Au₃Cs₃P₂ (space group Cmcm, no. 63) / r²SCAN+rVV10 / ΔHf: -0.6 eV per atom
K₂CS₃ (space group C2/c, no. 15) / r2SCAN / average volume per atom: 32 Å3/atom
Sr2Co2O5 (space group Amm2) / r²SCAN+U / calculated density: 5.21 g/cc / formation energy ΔEcp relative to the most competing phases: 25 meV per atom
Heusler Co2ZrSn (space group Fm-3m) / r2SCAN / K0: 162 GPa
LiFe(CO3)2 (space group R-3) / r2SCAN / average volume per atom: 9 Å3/atom
ScRe (space group Pm-3m) / r2SCAN / shear modulus G: 15 GPa / Young's modulus of elasticity: 44 GPa
Y3SbSe6 (space group P21/m) / HSE06 / calculated minimum direct band gap: 2.11 eV
GaHf₂Sb₃ (space group P4̄m2, no. 115) / r2SCAN / calculated density: 9.91 g/cc / formation energy ΔEcp relative to the most competing phases: -18 meV per atom / E_coh per atom: 4.38 eV per atom / DOS(EF): 0.34 per eV per atom